As1 P3 Rh4 Ti4 [P-43m] by RPA@r²SCAN => excess enthalpy over a mechanical mixture of F-43m TiRhAs and F-43m TiRhP 1.622 meV per atom